Simulation summary

With r²SCAN+rVV10, we obtain for the reaction WF6 → WF5* + F* (dissociative adsorption) on monolayer MoS2, with one top S in 16 missing (1.40 nm² cell) (remark: this method missed its lab check on barriers; the saddle covers only part of the step) an activation barrier relative to the adsorbed state of 1.05 eV, a transition-state energy relative to the separated reactants of 0.72 eV, a reverse activation energy of 0.47 eV and an overall activation energy, largest rise from any state to a later one of 1.05 eV.
Calculations on Be on Al's site in α-Al2O3 in R-3c (net spin 3 μB at charge +2 and 2 μB at charge +1) with DFT-HSE06 (remark: the spin is unsure) yield an E(2+/+) - E_VBM of 0.39 eV and an E_CBM - E(2+/+) of 7.72 eV.
Calculations on a Si dangling bond (backed by three C) with N in place of the Si near the interface of SiO2 on the polar faces of 4H-SiC (model 2) (0.8 Å into the 4H-SiC from interface 1, the Si face, (0001), of 4H-SiC against SiO2) with HISS (remark: one site in one model; the same calculation in HSE06 missed its lab check) yield a defect level (+1/0) above EV of 4H-SiC of 1.06 eV and a defect level (0/-1) above EV of 4H-SiC of 3.64 eV.
With RPBE on r²SCAN geometries, we obtain for carbon-site bismuth (Bi_{C}) in Mo₂C in Pbcn (remark: not checked against measurements) a defect formation energy of dissolved Bi, carbon chemical potential from diamond, Bi from its bulk of 8.89 eV.
With optB86b-vdW on r²SCAN geometries, we obtain for dissolved Sc in HfC in Fm-3m (rich limits set by the pure elements or spontaneous vacancies, ignoring other compounds) (remark: the same calculation in r2SCAN missed its lab check; this route is in doubt) a Q (V_Hf mechanism, equilibrium, Hf-rich, from the most stable site) of 13.32 eV and an equilibrium activation energy Q for diffusion via Hf vacancies in the C-rich limit, measured from its lowest-energy site of 11.90 eV.
With DFT-HSE06, we obtain for P on Si's site next to interstitial H in HfSiO4 in I41/amd (charge -1, spin 1/2, about C1 symmetry) (remark: this charge is never the stable one) a spin population summed over all H atoms of 0.09 electrons, a spin population summed over all Hf atoms of 0.07 electrons, a spin population summed over all O atoms of 0.38 electrons, a spin population summed over all P atoms of 0.44 electrons and a spin population summed over all Si atoms of 0.03 electrons.
With optB86b-vdW on r²SCAN geometries, we obtain for vacancy-mediated migration of manganese in NbN in P6̄m2 (on N's site, paired with a vacancy of N, rich limits set by the pure elements or spontaneous vacancies, ignoring other compounds) (remark: the same calculation in r2SCAN missed its lab check; an upper bound; a lower path may be missing; diffusion in real samples may be far faster) an activation energy for diffusion including vacancy formation in the niobium-rich limit of 4.52 eV and an activation energy for diffusion including vacancy formation in the nitrogen-rich limit of 7.19 eV.
Calculations on O on N's site near the interface of SiO2 on Si3N4 (0.5 Å into the amorphous Si3N4 from interface 2, at a site bonded to 3 Si) with DFT-HSE06 (remark: one site in one model) yield a net magnetic moment (spin only) in charge state +1 of 0.00 Bohr magnetons, a d(O–Si), shortest bond of the O atom, q = +1 of 1.643 Å and an IAO-based partial atomic charge on O at total charge +1 of -0.89 e.